Computed values

crystal & symmetry & system & theory & formation energy of a close antisite pair [eV] \\
\hline
rhombohedral GaAlAsP & R3m, No. 160 & pair of Al_Ga and Ga_Al antisite defects, charge: 0 & DFT (r2SCAN) & -0.06 \\
stronadelphite (Sr$_5$(PO$_4$)$_3$F) & - & pair of F_O and O_F antisite defects, charge: 0 & DFT (r2SCAN) & 3.21 \\
BaAgZr2F11 & I41/a & Ag and Ba on each other's sites, charge: 0 & DFT (r2SCAN) & 1.14 \\
rhombohedral YMo$_6$Te$_8$ & R$\bar{3}$, No. 148 & pair of Te_Y and Y_Te antisite defects, charge: 0 & r2SCAN+rVV10 & 3.22 \\
tetragonal LaIr$_2$Zn$_2$ & P4/mmm, No. 123 & pair of Ir_Zn and Zn_Ir antisite defects, charge: 0 & DFT (r2SCAN) & 0.82 \\
Ta$_2$AlC MAX phase & P6$_3$/mmc, No. 194 & pair of Al_Ta and Ta_Al antisite defects, charge: 0 & DFT (r2SCAN) & 2.49 \\
cubic Ca$_4$Al$_6$O$_{13}$ & I$\bar{4}$3m, No. 217 & pair of Al_Ca and Ca_Al antisite defects, charge: 0 & DFT (r2SCAN) & 3.09 \\
tetragonal Ag$_2$CdSiSe$_4$ & I$\bar{4}$2m, No. 121 & pair of Ag_Cd and Cd_Ag antisite defects, charge: 0 & r2SCAN+rVV10 & 0.16 \\